amorphous In-Ga-Zn-O (In:Ga:Zn = 5:1:6), O atom (bonded to 1 In and 3 Zn; 3.66 Å from the defect) at interstitial H (charge -1; as a hydroxyl; nearest metals Zn at 2.6 Å, In at 2.7 Å, Ga at 2.8 Å, Zn at 2.8 Å and In at 2.8 Å) / HSE06 on r2SCAN geometries (remark: such values missed their lab check; a learned potential made the glass; it may ionize in a larger cell; metals trap two of the electrons, and in HSE06 such forms are almost never as stable as charge +1) / ¹⁷O quadrupole coupling constant (C_Q): 3.73 MHz
amorphous In-Ga-Zn-O (In:Ga:Zn = 3:1:1), O atom (bonded to 3 In; 2.82 Å from the defect) at an O vacancy with one H 2.8 Å away (charge -1; as H on metal; the missing O was bonded to 3 In; the metals nearest to the vacant site are In at 1.6 Å, In at 1.8 Å, In at 2.3 Å, In at 3.2 Å and Ga at 3.6 Å) / r2SCAN meta-GGA (remark: such values missed their lab check; a learned potential made the glass; it may ionize in a larger cell; metals trap two of the electrons, and in HSE06 such forms are almost never as stable as charge +1) / ¹⁷O quadrupole coupling constant (C_Q): 4.66 MHz / asymmetry parameter η of the electric field gradient tensor: 0.80
amorphous Ga-Zn oxide (Ga:Zn = 5:1), O atom (bonded to 3 Ga at 1.87 to 1.89 Å), defect-free, quenched sample 5 / LAK on r2SCAN geometries (remark: such values missed their lab check; a learned potential made the glass) / ¹⁷O quadrupole coupling constant (C_Q): 5.51 MHz
amorphous In-Ga mixed oxide with a molar In-to-Ga ratio of 1:5, O atom (neighbours Ga at 1.77 Å (which has 4 O), Ga at 1.78 Å (4 O); 3.11 Å from the defect) at interstitial H (charge -1; as H on metal; nearest metals Ga at 1.5 Å, In at 2.5 Å, Ga at 2.8 Å, Ga at 2.9 Å and Ga at 3.2 Å) / HSE06 on r2SCAN geometries (remark: such values missed their lab check; a learned potential made the glass; usually not the lowest form at this charge) / ¹⁷O quadrupole coupling constant (C_Q): -6.46 MHz / asymmetry parameter η of the electric field gradient tensor: 0.43
amorphous In-Ga mixed oxide with a molar In-to-Ga ratio of 2:1, O atom (bonded to 3 In and 1 Ga; to 2 In and 1 Ga without the defect; 1.52 Å from the defect) at an O vacancy (charge +2; the missing O was bonded to 3 In and 1 Ga; nearest metals Ga at 1.8 Å, In at 2.1 Å, In at 2.1 Å, In at 2.6 Å and Ga at 3.8 Å) / LAK on r2SCAN geometries (remark: such values missed their lab check; a learned potential made the glass; includes a lasting rearrangement of the glass) / ¹⁷O quadrupole coupling constant (C_Q): -2.38 MHz
amorphous In-Ga oxide (In:Ga = 1:2), O atom (bonded to 1 In and 2 Ga at 1.82 to 2.30 Å), defect-free, quenched sample 3 / LAK on r2SCAN geometries (remark: such values missed their lab check; a learned potential made the glass) / ¹⁷O quadrupole coupling constant (C_Q): 2.29 MHz
amorphous In-Zn mixed oxide with a molar In-to-Zn ratio of 1:1, O atom (bonded to 3 In and 1 Zn; 3.67 Å from the defect) at an O vacancy (charge +2; the missing O was bonded to 2 In and 2 Zn; nearest metals Zn at 2.4 Å, In at 2.5 Å, Zn at 2.7 Å, In at 2.8 Å and Zn at 2.9 Å) / LAK on r2SCAN geometries (remark: such values missed their lab check; a learned potential made the glass) / ¹⁷O quadrupole coupling constant (C_Q): -2.00 MHz
amorphous In-Ga-Zn oxide (In:Ga:Zn = 1:3:6), O atom (bonded to 2 Ga and 1 Zn; 3.94 Å from the defect) at an O vacancy (charge 0; the missing O was bonded to 1 In, 1 Ga and 2 Zn; nearest metals Zn at 1.6 Å, Zn at 1.7 Å, In at 2.2 Å, Ga at 2.4 Å and Zn at 2.8 Å) / r2SCAN meta-GGA (remark: such values missed their lab check; a learned potential made the glass) / ¹⁷O quadrupole coupling constant (C_Q): 4.51 MHz / asymmetry parameter η of the electric field gradient tensor: 0.81
amorphous In-Ga-Zn-O (In:Ga:Zn = 2:3:1), O atom (bonded to 1 In and 2 Ga; 2.82 Å from the defect) at an O vacancy with one H 4.2 Å away (charge -1; as H on metal; the missing O was bonded to 2 In and 2 Ga; the metals nearest to the vacant site are In at 1.6 Å, Zn at 1.8 Å, Ga at 1.9 Å, Ga at 3.1 Å and Ga at 3.6 Å) / r2SCAN meta-GGA (remark: such values missed their lab check; a learned potential made the glass; it may ionize in a larger cell; metals trap two of the electrons, and in HSE06 such forms are almost never as stable as charge +1) / ¹⁷O quadrupole coupling constant (C_Q): 4.92 MHz / asymmetry parameter η of the electric field gradient tensor: 0.38
amorphous In-Ga oxide (In:Ga = 3:1), O atom (bonded to 2 In and 1 Ga; 3.27 Å from the defect) at an O vacancy (charge +2; the missing O was bonded to 3 In and 1 Ga; nearest metals In at 2.1 Å, Ga at 2.4 Å, In at 2.5 Å, In at 2.7 Å and Ga at 3.3 Å) / LAK on r2SCAN geometries (remark: such values missed their lab check; a learned potential made the glass) / ¹⁷O quadrupole coupling constant (C_Q): 3.37 MHz
amorphous Ga-Zn oxide (Ga:Zn = 1:5), O atom (bonded to 1 Ga and 2 Zn at 1.85 to 1.98 Å), defect-free, quenched sample 5 / r2SCAN with semicore states (remark: such values missed their lab check; a learned potential made the glass) / ¹⁷O quadrupole coupling constant (C_Q): 5.07 MHz
amorphous In-Ga-Zn-O (In:Ga:Zn = 10:1:1), O atom (bonded to 4 In; 2.90 Å from the defect) at an O vacancy (charge +2; the missing O was bonded to 4 In; nearest metals In at 2.3 Å, In at 2.5 Å, In at 2.5 Å, In at 3.1 Å and In at 3.6 Å) / LAK on r2SCAN geometries (remark: such values missed their lab check; a learned potential made the glass) / ¹⁷O quadrupole coupling constant (C_Q): -4.15 MHz
amorphous In-Ga mixed oxide with a molar In-to-Ga ratio of 1:1, O atom (bonded to 2 In and 1 Ga; 2.98 Å from the defect) at an O vacancy holding one H (charge +1; as H on metal; the missing O was bonded to 1 In and 2 Ga; nearest metals Ga at 1.9 Å, Ga at 1.9 Å, In at 2.4 Å, In at 3.4 Å and Ga at 3.5 Å) / HSE06 on r2SCAN geometries (remark: such values missed their lab check; a learned potential made the glass) / ¹⁷O quadrupole coupling constant (C_Q): 5.57 MHz
amorphous In-Zn mixed oxide with a molar In-to-Zn ratio of 5:1, O atom (bonded to 4 In; 2.95 Å from the defect) at an O vacancy holding two H (charge 0; as two H on metals; the missing O was bonded to 3 In; nearest metals In at 1.8 Å, In at 2.2 Å, In at 2.3 Å, In at 3.1 Å and In at 3.3 Å) / LAK on r2SCAN geometries (remark: such values missed their lab check; a learned potential made the glass; includes a lasting rearrangement of the glass) / ¹⁷O quadrupole coupling constant (C_Q): 1.85 MHz
amorphous In-Ga-Zn-O (In:Ga:Zn = 1:4:1), O atom (bonded to 1 In, 2 Ga and 1 Zn; 3.31 Å from the defect) at an O vacancy (charge 0; the missing O was bonded to 1 In, 1 Ga and 1 Zn; nearest metals Ga at 1.5 Å, In at 1.8 Å, Zn at 2.5 Å, Ga at 3.3 Å and Ga at 3.5 Å) / r2SCAN meta-GGA (remark: such values missed their lab check; a learned potential made the glass) / ¹⁷O quadrupole coupling constant (C_Q): 1.78 MHz / asymmetry parameter η of the electric field gradient tensor: 0.72
Ga2O3 (amorphous), O atom (bonded to 3 Ga; 1.63 Å from the defect) at interstitial H (charge -1; as a hydroxyl; nearest metals Ga at 2.4 Å, Ga at 2.6 Å, Ga at 2.6 Å, Ga at 2.7 Å and Ga at 2.8 Å) / LAK on r2SCAN geometries (remark: such values missed their lab check; a learned potential made the glass; metals trap two of the electrons; includes a lasting rearrangement of the glass) / ¹⁷O quadrupole coupling constant (C_Q): 4.62 MHz